Calculated properties

At the DFT-PBE level, the (10-10) surface of GaVC2 (P63mc) (8.6 Å film) shows a VBM depth below vacuum of 3.83 eV.
At the DFT-PBE level, orthorhombic Cd1 S1 Se4 Zn4 (Imm2, no. 44) shows a volume of 24.0 Å^3/atom.
At the DFT-r2SCAN level, a neutral vacant Sb site (8-fold site) in monoclinic calcium diantimonide (P21/m, no. 11) (supercell of 24 atoms, under antimony-rich conditions) (remark: doubtful: it includes the strain energy of another functional's geometry) shows an energy of formation of 0.64 eV.
At the r2SCAN+D4 level, N substituting for O in rhombohedral LaAlO3 (R-3c) (16.7% N) shows a total spin moment m_s of the cell of 1 Bohr magnetons and a largest atomic spin magnetic moment of 0.551 Bohr magnetons.
At the DFT-r2SCAN level, a (110) slab of tetragonal Al2 Co1 Pt1 Ru2 (P4mm, no. 99) (4.1 Å slab) (remark: doubtful: it includes the strain energy of another functional's geometry) shows a surface energy γ of 2.12 J m⁻².
According to DFT-PBEsol, a (111) surface slab of Fe3 Ge1 (t ≈ 8 Å, outermost Fe atoms replaced with Os) has an electronic density of states near the Fermi level (within about 0.2 eV) of 1.180 states/eV per atom, a spin polarisation of the electronic states near the Fermi level of -21.68 % and a largest atomic spin magnetic moment of 2.082 Bohr magnetons.
At the rev-vdW-DF2 level, an atomically thin sheet of monoclinic Br1 Cl5 Ni3 (Cm, no. 8) (2L) (remark: doubtful) shows a CBM depth below vacuum of 5.93 eV.
According to PBE+D3, Al3InN4 (Pm-3m) has an enthalpy of mixing ΔH_mix from the Fm-3m end members AlN and InN of 270.7 meV/atom.
According to MS2, the (11-20) surface of CaCd2As2 (P-3m1) (8.9 Å film) has a CBM depth below vacuum of 3.77 eV.
According to PBE0, a Te substitutional on P in trigonal Al3 As2 P1 (P3m1, no. 156) (in-plane biaxial strain of +1.2%, (0001) orientation (pseudocubic {111}), 1-in-4 substitution) has a calculated maximum gap around the Fermi energy of 1.486 eV and a calculated E_gap (HOMO-LUMO) of 0.000 eV.
At the MACE-MPA-0+D3(BJ) (machine-learned potential) level, tetragonal Li4 N2 Sr1 (I41/amd, no. 141) shows a compression modulus of 61 GPa.
At the HSE03 level, a Pb substitutional on Bi (site 3 of 4) in a sheet of Bi4 Ge1 Se8 Sn1 (12.5% Pb substitution) (remark: doubtful) shows an electron work function of 5.93 eV.